First-principles data

formula & symmetry & case & functional & remark & result \\
\hline
HfTa$_3$C$_2$ & C2/m & - & LDA & - & density of states N(E) averaged over approximately E$_F$ ± 0.4 eV 0.525 states/eV per atom \\
ordered CuSn$_{0.5}$Si$_{0.5}$F$_6$ & P-1 & - & HSE06 & - & average distance from Sn to its 6 nearest neighbors 1.968 Å \\
RuPt & R-3m & (10-11) surface, 4.7 Å film & r2SCAN+SOC & - & density of states N(E) averaged over approximately E$_F$ ± 0.2 eV 1.196 states/eV per atom \\
Bi$_5$SbS$_4$Te$_5$ & P1 & neutral vacant Bi site (site 2 of 5), vs. pure elements, 30 atoms/cell & rVV10 & doubtful & defect formation enthalpy ΔH$_f$ 1.8 eV \\
La$_2$Sc & - & (110) slab, t ≈ 10 Å, outermost La atoms replaced with Y & r2SCAN & - & work function 2.8 eV \\
Zr$_2$Nb & - & (100) slab, ~8 Å thick & LDA & - & density of states N(E) averaged over approximately E$_F$ ± 0.2 eV 1.416 states/eV per atom \\
Zr$_5$In$_3$ & - & (110) slab, ~8 Å thick ({101} of the parent tetragonal lattice) & vdW-DF & - & work function 3.8 eV \\
ordered GaP$_{0.125}$As$_{0.5}$Sb$_{0.375}$ & Cm & neutral vacant Ga site (site 5 of 8), 32 atoms per supercell & r2SCAN & doubtful & total spin moment per cell 0.124 μB; max. atomic spin moment m$_s$ 0.015 μB \\
In5As2Sb3 & Cm & Sn substituting for Sb (site 2 of 3), 1 in 9 & PBEsol & - & ΔE$_{sub}$ 0.7 eV \\
Heusler YAu2In & Fm-3m & (110) surface, 4.9 Å film & r2SCAN & - & work function 4.0 eV \\
RuCo$_4$Al$_5$ & - & (101) slab, ~11 Å thick ({510} of the parent cubic lattice), outermost Al replaced by Ti & PBEsol & - & work function 4.0 eV \\
La$_3$IrPt(001) surface & C2/m & 9.4-Å-thick slab & PBEsol & - & work function 2.7 eV \\
Hf6Sn2Ge & P-62m & - & PET-OMAD-S (machine-learned potential) & without LO-TO splitting & highest optical phonon frequency at Γ 272 cm⁻¹ \\
YScFe$_2$CGe$_2$ & Cm & - & r2SCAN & - & density of states N(E) averaged over approximately E$_F$ ± 0.2 eV 0.521 states/eV per atom; shear modulus (VRH average) 73.89 GPa; Hill-averaged Young's modulus 186.5 GPa; Hill-averaged Poisson ratio 0.262; polycrystalline P-wave velocity 6.025 km/s; polycrystalline transverse sound velocity 3.421 km/s \\
Mg$_5$Sc$_3$ & Cmmm & neutral vacant Sc site (8-fold site), 32 atoms per supercell & HSE06 & - & density of states N(E) averaged over approximately E$_F$ ± 0.4 eV 0.671 states/eV per atom \\
NbVMn$_2$ & - & (110) slab, t ≈ 10 Å, outermost Mn atoms replaced with Fe & HSE06 & - & theoretical band-gap energy 0.0 eV \\
UNi4In & F-43m & Ge substituting for In, 1 in 4 & PET-OMat-S (machine-learned potential) & - & ΔE$_{sub}$ -0.3 eV \\
orthorhombic YFeO3 & Pnma & (001) surface, 10.3 Å film & PBEsol & - & density of states N(E) averaged over approximately E$_F$ ± 0.2 eV 0.439 states/eV per atom; spin polarization ratio near the Fermi energy -99.47 %; max. atomic spin moment m$_s$ 3.470 μB \\
NbWS$_2$Te$_2$ & - & neutral S on the Te site (next to 2 Nb and 1 W) in a sheet, 36 atoms per supercell & SOGGA & doubtful & work function 5.0 eV \\
Zr$_2$PtSi$_2$Ge(100) surface & Pmn2$_1$ & 4.0-Å-thick slab & r2SCAN+SOC & - & density of states N(E) averaged over approximately E$_F$ ± 0.2 eV 0.579 states/eV per atom \\
Fr$_2$AsOF$_5$(100) surface & I4mm & 12.7-Å-thick slab & HISS & - & theoretical smallest direct gap 5.958 eV \\
NbNiAl2 & P4/mmm & (110) surface, 6.0 Å film & BLYP & doubtful: it includes the strain energy of another functional's geometry & surface energy γ 1.2 J m⁻² \\
CsVN$_2$ & Fd-3m & neutral vacant vanadium site, vs. pure elements, 32 atoms/cell & PBEsol & doubtful & defect formation enthalpy ΔH$_f$ 11.5 eV \\
VPt$_2$Se$_4$Te$_2$ & C2/m & neutral vacant Te site, 27 atoms per supercell & r2SCAN+D3(BJ) & - & average outward movement of the atoms coordinating the defect site 0.170 Å; greatest distance moved by any host atom 0.335 Å \\